{"formula": "BiTaO4 (bismuth orthotantalate)", "sg": "I41/a", "case": "p-type transport", "xc": "HSE06 + spin-orbit coupling", "Seebeck coefficient at 600 K (doping 1e+18 per cm³) [μV/K]": 742, "Seebeck coefficient at 600 K (doping 1e+19 per cm³) [μV/K]": 544, "Seebeck coefficient at 600 K (doping 1e+20 per cm³) [μV/K]": 346, "Seebeck coefficient at 600 K (doping 1e+21 per cm³) [μV/K]": 156}
{"formula": "TmKS2", "sg": "R-3m", "case": "p-type transport", "xc": "HSE", "Seebeck coefficient at 600 K (doping 1e+18 per cm³) [μV/K]": 653, "Seebeck coefficient at 600 K (doping 1e+19 per cm³) [μV/K]": 455, "Seebeck coefficient at 600 K (doping 1e+20 per cm³) [μV/K]": 261, "Seebeck coefficient at 600 K (doping 1e+21 per cm³) [μV/K]": 92}
{"formula": "Sr2InTaO6", "sg": "C2/m", "case": "electrons", "xc": "r2SCAN + spin-orbit coupling", "Seebeck coefficient at 600 K (doping 1e+18 per cm³) [μV/K]": -548, "Seebeck coefficient at 600 K (doping 1e+19 per cm³) [μV/K]": -352, "Seebeck coefficient at 600 K (doping 1e+20 per cm³) [μV/K]": -176, "Seebeck coefficient at 600 K (doping 1e+21 per cm³) [μV/K]": -94}
{"formula": "GaInCu2Se4", "sg": "I-42m", "case": "CB electrons", "xc": "HSE06 + spin-orbit coupling", "Seebeck coefficient at 600 K (doping 1e+18 per cm³) [μV/K]": -295, "Seebeck coefficient at 600 K (doping 1e+19 per cm³) [μV/K]": -128, "Seebeck coefficient at 600 K (doping 1e+20 per cm³) [μV/K]": -65}
{"formula": "Ba3Y4O9", "sg": "R32", "case": "holes", "xc": "r2SCAN + spin-orbit coupling", "Seebeck coefficient at 600 K (doping 1e+18 per cm³) [μV/K]": 811, "Seebeck coefficient at 600 K (doping 1e+19 per cm³) [μV/K]": 612, "Seebeck coefficient at 600 K (doping 1e+20 per cm³) [μV/K]": 415, "Seebeck coefficient at 600 K (doping 1e+21 per cm³) [μV/K]": 222}
{"formula": "InCdSbS", "sg": "R3m", "case": "p-type transport", "xc": "HSE06 + spin-orbit coupling", "Seebeck coefficient at 600 K (doping 1e+18 per cm³) [μV/K]": 35, "Seebeck coefficient at 600 K (doping 1e+19 per cm³) [μV/K]": 168, "Seebeck coefficient at 600 K (doping 1e+20 per cm³) [μV/K]": 96}
{"formula": "LuHCl", "sg": "R-3m", "case": "p-type transport", "xc": "r2SCAN + spin-orbit coupling", "remark": "The undoped crystal's own electrons and holes change the coefficient by 10 μV/K or more up to 10²⁰ per cm³ at 300 K, up to 10²⁰ at 600 K and up to 10²⁰ at 900 K, and the second set's often at heavier doping and lower temperature too. Those values, of which some even have their sign reversed, hang on the overlap, and on giving electrons and holes the same relaxation time. r2SCAN can close a real gap. HSE06 gives these bands no gap", "Seebeck coefficient at 600 K (doping 1e+18 per cm³) [μV/K]": -32, "Seebeck coefficient at 600 K (doping 1e+19 per cm³) [μV/K]": -32, "Seebeck coefficient at 600 K (doping 1e+20 per cm³) [μV/K]": -30, "Seebeck coefficient at 600 K (doping 1e+21 per cm³) [μV/K]": 12}
{"formula": "KCu3Se2", "sg": "C2/m", "case": "holes", "xc": "HSE06 + spin-orbit coupling", "Seebeck coefficient at 600 K (doping 1e+18 per cm³) [μV/K]": 634, "Seebeck coefficient at 600 K (doping 1e+19 per cm³) [μV/K]": 436, "Seebeck coefficient at 600 K (doping 1e+20 per cm³) [μV/K]": 238, "Seebeck coefficient at 600 K (doping 1e+21 per cm³) [μV/K]": 79}
{"formula": "Mg4Se3S", "sg": "Pmn21", "case": "CB electrons", "xc": "r2SCAN + spin-orbit coupling", "Seebeck coefficient at 600 K (doping 1e+18 per cm³) [μV/K]": -397, "Seebeck coefficient at 600 K (doping 1e+19 per cm³) [μV/K]": -207, "Seebeck coefficient at 600 K (doping 1e+20 per cm³) [μV/K]": -67}
{"formula": "InBiSe3", "sg": "R3m", "case": "p-type transport", "xc": "r2SCAN + spin-orbit coupling", "remark": "The undoped crystal's own electrons and holes change the coefficient by 10 μV/K or more up to 10¹⁸ per cm³ at 600 K and up to 10¹⁹ at 900 K, and the second set's often at heavier doping and lower temperature too. Those values hang on the gap, and on giving electrons and holes the same relaxation time. r2SCAN usually makes a gap too narrow. HSE06 gives these bands a gap of 0.64 eV", "Seebeck coefficient at 600 K (doping 1e+18 per cm³) [μV/K]": 474, "Seebeck coefficient at 600 K (doping 1e+19 per cm³) [μV/K]": 315, "Seebeck coefficient at 600 K (doping 1e+20 per cm³) [μV/K]": 160, "Seebeck coefficient at 600 K (doping 1e+21 per cm³) [μV/K]": 89}
{"formula": "LaCaON", "sg": "P4/mmm", "case": "CB electrons", "xc": "r2SCAN + spin-orbit coupling", "remark": "The undoped crystal's own electrons and holes change the coefficient by 10 μV/K or more up to 10¹⁹ per cm³ at 600 K and up to 10¹⁹ at 900 K, and the second set's often at heavier doping and lower temperature too. Those values hang on the gap, and on giving electrons and holes the same relaxation time. r2SCAN usually makes a gap too narrow. HSE06 gives these bands a gap of 0.90 eV", "Seebeck coefficient at 600 K (doping 1e+18 per cm³) [μV/K]": -158, "Seebeck coefficient at 600 K (doping 1e+19 per cm³) [μV/K]": -281, "Seebeck coefficient at 600 K (doping 1e+20 per cm³) [μV/K]": -142, "Seebeck coefficient at 600 K (doping 1e+21 per cm³) [μV/K]": -64}
{"formula": "Sn4Te3Se", "sg": "Cmmm", "case": "p-type transport", "xc": "r2SCAN + spin-orbit coupling", "remark": "The undoped crystal's own electrons and holes change the coefficient by 10 μV/K or more up to 10¹⁹ per cm³ at 300 K, up to 10¹⁹ at 600 K and up to 10²⁰ at 900 K, and the second set's often at heavier doping and lower temperature too. Those values, of which some even have their sign reversed, hang on the overlap, and on giving electrons and holes the same relaxation time. r2SCAN can close a real gap. HSE06 gives these bands no gap", "Seebeck coefficient at 600 K (doping 1e+18 per cm³) [μV/K]": 21, "Seebeck coefficient at 600 K (doping 1e+19 per cm³) [μV/K]": 70, "Seebeck coefficient at 600 K (doping 1e+20 per cm³) [μV/K]": 147, "Seebeck coefficient at 600 K (doping 1e+21 per cm³) [μV/K]": 63}
{"formula": "MgCu4Sn", "sg": "F-43m", "case": "electrons", "xc": "HSE06 + spin-orbit coupling", "Seebeck coefficient at 600 K (doping 1e+18 per cm³) [μV/K]": 11, "Seebeck coefficient at 600 K (doping 1e+19 per cm³) [μV/K]": 11, "Seebeck coefficient at 600 K (doping 1e+20 per cm³) [μV/K]": 11, "Seebeck coefficient at 600 K (doping 1e+21 per cm³) [μV/K]": 6}
{"formula": "monoclinic WO3", "sg": "P21/c", "case": "holes", "xc": "HSE06 + spin-orbit coupling", "Seebeck coefficient at 600 K (doping 1e+18 per cm³) [μV/K]": 815, "Seebeck coefficient at 600 K (doping 1e+19 per cm³) [μV/K]": 617, "Seebeck coefficient at 600 K (doping 1e+20 per cm³) [μV/K]": 419, "Seebeck coefficient at 600 K (doping 1e+21 per cm³) [μV/K]": 227}
{"formula": "SnPbTe2", "sg": "R-3m", "case": "p-type transport", "xc": "HSE06 + spin-orbit coupling", "Seebeck coefficient at 600 K (doping 1e+18 per cm³) [μV/K]": 72, "Seebeck coefficient at 600 K (doping 1e+19 per cm³) [μV/K]": 221, "Seebeck coefficient at 600 K (doping 1e+20 per cm³) [μV/K]": 182, "Seebeck coefficient at 600 K (doping 1e+21 per cm³) [μV/K]": 77}
{"formula": "Cu2SiS3", "sg": "Cmc21", "case": "CB electrons", "xc": "HSE06 + spin-orbit coupling", "Seebeck coefficient at 600 K (doping 1e+18 per cm³) [μV/K]": -636, "Seebeck coefficient at 600 K (doping 1e+19 per cm³) [μV/K]": -439, "Seebeck coefficient at 600 K (doping 1e+20 per cm³) [μV/K]": -247, "Seebeck coefficient at 600 K (doping 1e+21 per cm³) [μV/K]": -93}
{"formula": "SnSr2O2Se2", "sg": "C2/m", "case": "CB electrons", "xc": "HSE06 + spin-orbit coupling", "Seebeck coefficient at 600 K (doping 1e+18 per cm³) [μV/K]": -630, "Seebeck coefficient at 600 K (doping 1e+19 per cm³) [μV/K]": -436, "Seebeck coefficient at 600 K (doping 1e+20 per cm³) [μV/K]": -266, "Seebeck coefficient at 600 K (doping 1e+21 per cm³) [μV/K]": -125}
{"formula": "Al2CS", "sg": "P-4m2", "case": "holes", "xc": "HSE06 + spin-orbit coupling", "Seebeck coefficient at 600 K (doping 1e+18 per cm³) [μV/K]": 624, "Seebeck coefficient at 600 K (doping 1e+19 per cm³) [μV/K]": 430, "Seebeck coefficient at 600 K (doping 1e+20 per cm³) [μV/K]": 263, "Seebeck coefficient at 600 K (doping 1e+21 per cm³) [μV/K]": 172}
{"formula": "YBa2O3F", "sg": "P4/nmm", "case": "CB electrons", "xc": "r2SCAN + spin-orbit coupling", "Seebeck coefficient at 600 K (doping 1e+18 per cm³) [μV/K]": -547, "Seebeck coefficient at 600 K (doping 1e+19 per cm³) [μV/K]": -350, "Seebeck coefficient at 600 K (doping 1e+20 per cm³) [μV/K]": -157}
{"formula": "BiGeTe3", "sg": "C2/m", "case": "CB electrons", "xc": "HSE06 + spin-orbit coupling", "Seebeck coefficient at 600 K (doping 1e+18 per cm³) [μV/K]": -33, "Seebeck coefficient at 600 K (doping 1e+19 per cm³) [μV/K]": -41, "Seebeck coefficient at 600 K (doping 1e+20 per cm³) [μV/K]": -96, "Seebeck coefficient at 600 K (doping 1e+21 per cm³) [μV/K]": -35}
{"formula": "CsAlO2 (caesium aluminate)", "sg": "Fd-3m", "case": "p-type transport", "xc": "HSE06 + spin-orbit coupling", "Seebeck coefficient at 600 K (doping 1e+18 per cm³) [μV/K]": 807, "Seebeck coefficient at 600 K (doping 1e+19 per cm³) [μV/K]": 608, "Seebeck coefficient at 600 K (doping 1e+20 per cm³) [μV/K]": 410, "Seebeck coefficient at 600 K (doping 1e+21 per cm³) [μV/K]": 211}
{"formula": "Ba2CaS3", "sg": "P-3m1", "case": "holes", "xc": "r2SCAN + spin-orbit coupling", "Seebeck coefficient at 600 K (doping 1e+18 per cm³) [μV/K]": 676, "Seebeck coefficient at 600 K (doping 1e+19 per cm³) [μV/K]": 479, "Seebeck coefficient at 600 K (doping 1e+20 per cm³) [μV/K]": 292, "Seebeck coefficient at 600 K (doping 1e+21 per cm³) [μV/K]": 141}
{"formula": "Cu2MgSnSe4 (copper magnesium tin selenide)", "sg": "P-42m", "case": "p-type transport", "xc": "r2SCAN + spin-orbit coupling", "remark": "The undoped crystal's own electrons and holes change the coefficient by 10 μV/K or more up to 10²⁰ per cm³ at 300 K, up to 10²¹ at 600 K and up to 10²¹ at 900 K, and the second set's often at heavier doping and lower temperature too. Those values, of which some even have their sign reversed, hang on the overlap, and on giving electrons and holes the same relaxation time. r2SCAN can close a real gap. HSE06 gives these bands a gap of 0.40 eV", "Seebeck coefficient at 600 K (doping 1e+18 per cm³) [μV/K]": -1, "Seebeck coefficient at 600 K (doping 1e+19 per cm³) [μV/K]": 5, "Seebeck coefficient at 600 K (doping 1e+20 per cm³) [μV/K]": 66, "Seebeck coefficient at 600 K (doping 1e+21 per cm³) [μV/K]": 120}
{"formula": "ZnMgTe2", "sg": "P-4m2", "case": "p-type transport", "xc": "r2SCAN + spin-orbit coupling", "Seebeck coefficient at 600 K (doping 1e+18 per cm³) [μV/K]": 600, "Seebeck coefficient at 600 K (doping 1e+19 per cm³) [μV/K]": 403, "Seebeck coefficient at 600 K (doping 1e+20 per cm³) [μV/K]": 214, "Seebeck coefficient at 600 K (doping 1e+21 per cm³) [μV/K]": 78}
{"formula": "PdLi2O2", "sg": "Immm", "case": "p-type transport", "xc": "HSE06 + spin-orbit coupling", "Seebeck coefficient at 600 K (doping 1e+18 per cm³) [μV/K]": 808, "Seebeck coefficient at 600 K (doping 1e+19 per cm³) [μV/K]": 610, "Seebeck coefficient at 600 K (doping 1e+20 per cm³) [μV/K]": 412, "Seebeck coefficient at 600 K (doping 1e+21 per cm³) [μV/K]": 221}
{"formula": "wolframite-type magnesium wolframate", "sg": "P2/c", "case": "p-type transport", "xc": "r2SCAN + spin-orbit coupling", "Seebeck coefficient at 600 K (doping 1e+18 per cm³) [μV/K]": 837, "Seebeck coefficient at 600 K (doping 1e+19 per cm³) [μV/K]": 639, "Seebeck coefficient at 600 K (doping 1e+20 per cm³) [μV/K]": 440, "Seebeck coefficient at 600 K (doping 1e+21 per cm³) [μV/K]": 245}
{"formula": "beta-stannous selenide", "sg": "Cmcm", "case": "p-type transport", "xc": "HSE06 + spin-orbit coupling", "Seebeck coefficient at 600 K (doping 1e+18 per cm³) [μV/K]": 425, "Seebeck coefficient at 600 K (doping 1e+19 per cm³) [μV/K]": 273, "Seebeck coefficient at 600 K (doping 1e+20 per cm³) [μV/K]": 147, "Seebeck coefficient at 600 K (doping 1e+21 per cm³) [μV/K]": 49}
{"formula": "HgAg2SiO4", "sg": "Fmm2", "case": "CB electrons", "xc": "HSE06 + spin-orbit coupling", "Seebeck coefficient at 600 K (doping 1e+18 per cm³) [μV/K]": -453, "Seebeck coefficient at 600 K (doping 1e+19 per cm³) [μV/K]": -260, "Seebeck coefficient at 600 K (doping 1e+20 per cm³) [μV/K]": -98}
{"formula": "LaZnSn", "sg": "P63/mmc", "case": "holes", "xc": "r2SCAN + spin-orbit coupling", "remark": "The undoped crystal's own electrons and holes change the coefficient by 10 μV/K or more up to 10²⁰ per cm³ at 300 K, up to 10²¹ at 600 K and up to 10²¹ at 900 K, and the second set's often at heavier doping and lower temperature too. Those values, of which some even have their sign reversed, hang on the overlap, and on giving electrons and holes the same relaxation time. r2SCAN can close a real gap. HSE06 gives these bands no gap", "Seebeck coefficient at 600 K (doping 1e+18 per cm³) [μV/K]": -38, "Seebeck coefficient at 600 K (doping 1e+19 per cm³) [μV/K]": -38, "Seebeck coefficient at 600 K (doping 1e+20 per cm³) [μV/K]": -36, "Seebeck coefficient at 600 K (doping 1e+21 per cm³) [μV/K]": 14}
{"formula": "AlInO3", "sg": "Pnma", "case": "p-type transport", "xc": "HSE06 + spin-orbit coupling", "Seebeck coefficient at 600 K (doping 1e+18 per cm³) [μV/K]": 818, "Seebeck coefficient at 600 K (doping 1e+19 per cm³) [μV/K]": 620, "Seebeck coefficient at 600 K (doping 1e+20 per cm³) [μV/K]": 422, "Seebeck coefficient at 600 K (doping 1e+21 per cm³) [μV/K]": 232}
{"formula": "ZnMgLa2S5", "sg": "Cmc21", "case": "p-type transport", "xc": "r2SCAN + spin-orbit coupling", "Seebeck coefficient at 600 K (doping 1e+18 per cm³) [μV/K]": 623, "Seebeck coefficient at 600 K (doping 1e+19 per cm³) [μV/K]": 427, "Seebeck coefficient at 600 K (doping 1e+20 per cm³) [μV/K]": 244, "Seebeck coefficient at 600 K (doping 1e+21 per cm³) [μV/K]": 94}
{"formula": "BeZn3O4", "sg": "Pmn21", "case": "p-type transport", "xc": "HSE06 + spin-orbit coupling", "Seebeck coefficient at 600 K (doping 1e+18 per cm³) [μV/K]": 724, "Seebeck coefficient at 600 K (doping 1e+19 per cm³) [μV/K]": 527, "Seebeck coefficient at 600 K (doping 1e+20 per cm³) [μV/K]": 334, "Seebeck coefficient at 600 K (doping 1e+21 per cm³) [μV/K]": 170}